First-principles data

Calculations on interstitial-type H defect near the boundary of non-crystalline ZrO₂ on non-crystalline Al₂O₃ (d = 2.7 Å from interface 1 into a-Al₂O₃, bonding: 1 O (q = +1), 1 Al (q = -1)) with TASK (remark: one site in one model; the same calculation in HSE06 missed its lab check) yield a transition level above valence band of amorphous ZrO2 (+1/-1) of 3.67 eV. Calculations on an O vacancy near the interface of amorphous ZrO2 on amorphous SiO2 (3.1 Å into the amorphous SiO2 from interface 1, at a site bonded to 2 Si) with HISS (remark: one site in one model; the same calculation in HSE06 missed its lab check) yield a transition level above valence band of amorphous ZrO2 (+2/0) of 3.47 eV.